{"formula": "Ti(HI)NI3 adsorbed on N/Ti-terminated TiN(100)", "xc": "rev-vdW-DF2", "remark": "this method missed its lab check", "formation energy ΔE_f with respect to solid titanium and gaseous HI, NH3 and H2 [eV]": -6.83}
{"formula": "vacant O site near the interface of SiO2 on the (110) surface of Si0.75Ge0.25 strained to Si", "case": "in a-SiO2, 3.4 Å from interface 2, site bonded to 2 Si, E_F at the Si0.75Ge0.25 VBM, referenced to molecular O2", "xc": "HSE06", "remark": "one site in one model; not checked against measurements", "defect formation energy in charge state +2 [eV]": 5.98, "defect formation energy in charge state 0 [eV]": 5.13}
{"formula": "Co(CH3C(O)CHC(CH2)O)(acac)2 adsorbed on Al/Co-terminated CoAl(110)", "case": "acac: acetylacetonate", "xc": "rev-vdW-DF2", "remark": "this method missed its lab check; close to its periodic image, so may depend on the cell's size", "formation energy ΔE_f with respect to solid cobalt and gaseous CH4, H2O and H2 [eV]": 13.17}
{"formula": "N on O's site in amorphous In-Zn oxide (In:Zn = 1:1)", "case": "at an O site originally bonded to Zn at 1.86 Å, Zn at 1.88 Å, In at 2.07 Å, Fermi level at the conduction band minimum, against ½N2 and ½O2", "xc": "HSE06", "remark": "a learned potential made the glass; not checked against measurements, and a related check on crystals missed; a single hole may be bound too weakly; one site in one model", "formation energy in charge state 0 [eV]": 4.32}
{"formula": "adsorbed CH2CH on Mo(110)", "xc": "rev-vdW-DF2", "remark": "this method missed its lab check; some starts fell apart, so it may be short-lived", "E_f (vs. CH4(g), H2(g)) [eV]": 0.79}
{"formula": "N dopant at the O site of amorphous Ga-Zn-O with cation ratio Ga:Zn = 1:1", "case": "O site with Ga–O = 1.79 Å and Zn–O = 1.90, 1.95 Å before defect formation, E_F = E_CBM, chemical potentials from ½N2 and ½O2", "xc": "HSE06 (relaxed in HSE06)", "remark": "a learned potential made the glass; not checked against measurements, and a related check on crystals missed; one site in one model", "formation energy in charge state 0 [eV]": 4.56, "formation energy in charge state -1 [eV]": 3.56}
{"formula": "Ru(cyclo[CCHCHCHCHCH])(chd) adsorbed on Ru(10-15)", "case": "chd: 1,3-cyclohexadiene", "xc": "rev-vdW-DF2", "remark": "this method missed its lab check", "ΔE_f (vs. Ru(s), CH4(g), H2(g)) [eV]": 8.39}
{"formula": "O2 as a molecular interstitial in an amorphous oxide with cation composition Ga:Zn = 1:2", "case": "site: beside a void, form at q = 0: triplet O2, metal bonds: none on either O, E_C − E_F = 0 eV, reference: O2(g)", "xc": "r²SCAN", "remark": "a learned potential made the glass; not checked against measurements, and a related check on crystals missed; without dispersion; one site in one model", "formation energy in charge state 0 [eV]": 0.66, "formation energy in charge state -2 [eV]": -0.05}
{"formula": "adsorbed CCCCC on Si-terminated tetragonal WSi2(112)", "xc": "r²SCAN+rVV10//rev-vdW-DF2", "remark": "the same calculation in rev-vdW-DF2 missed its lab check; the surface itself rearranges", "E_f (vs. CH4(g), H2(g)) [eV]": 9.34}
{"formula": "interstitial C near the SiO2/4H-SiC interfaces on both polar faces", "case": "0.7 Å into the 4H-SiC from interface 2, the C face, (000-1), of 4H-SiC against SiO2, bonded to 1 C + 3 Si at charge +2, bonded to 1 C + 1 H + 2 Si at charge -2, Fermi level at the VBM of 4H-SiC, against graphite", "xc": "r²SCAN", "remark": "one site in one model; not checked against measurements", "defect formation energy in charge state +2 [eV]": 3.10, "defect formation energy in charge state +1 [eV]": 3.23, "defect formation energy in charge state 0 [eV]": 4.04}
{"formula": "adsorbed SiBrCl2 on Si-terminated tetragonal MoSi2(112)", "xc": "rev-vdW-DF2", "remark": "this method missed its lab check", "formation energy w.r.t. HCl(g) + SiH4(g) + HBr(g) + H2(g) [eV]": -3.54}
{"formula": "Ni(cyclo[C(CHCH3)CHCHCHCH])(EtCp) adsorbed on Ni(111)", "xc": "rev-vdW-DF2", "remark": "this method missed its lab check", "ΔE_f (vs. Ni(s), CH4(g), H2(g)) [eV]": 11.89}
{"formula": "interstitial H near the interface of pseudomorphic Si0.75Ge0.25 on Si(001)", "case": "1.3 Å into the Si0.75Ge0.25 from interface 1, bonded to 2 Si at charge +1, bonded to 1 Si at charge -1, Fermi level at the VBM of Si0.75Ge0.25, against H2 molecules", "xc": "HISS", "remark": "one site in one model; not checked against measurements", "defect formation energy in charge state 0 [eV]": 1.90, "defect formation energy in charge state -1 [eV]": 2.49}
{"formula": "interstitial oxygen near the interface between amorphous HfO2 and the underlying amorphous InGaZn4O7", "case": "4.3 Å into the amorphous HfO2 from interface 1, bonded to 2 Hf + 1 O at charge +2, bonded to 3 Hf at charge -2, Fermi level at the VBM of amorphous InGaZn4O7, against O2 molecules", "xc": "HISS", "remark": "one site in one model; not checked against measurements", "defect formation energy in charge state 0 [eV]": 0.07}
{"formula": "V_O in a-In-Ga-Zn-O (In:Ga:Zn = 2:1:2)", "case": "mean over 5 sites with 2 In + 1 Ga + 1 Zn around the O site, Fermi level at the conduction band minimum, against ½O2", "xc": "HSE06", "remark": "a learned potential made the glass; not checked against measurements", "formation energy in charge state +2 [eV]": 3.10}
{"formula": "a-In-Ga-Zn-O (In:Ga:Zn = 3:1:1) containing an Cl_i defect", "case": "site where it relaxes to chloride at q = -1, with Cl–In bonds of 2.62 and 2.80 Å, Fermi level at the CBM, referenced to ½Cl2", "xc": "HSE06", "remark": "a learned potential made the glass; not checked against measurements; one site in one model", "formation energy in charge state -1 [eV]": -0.34}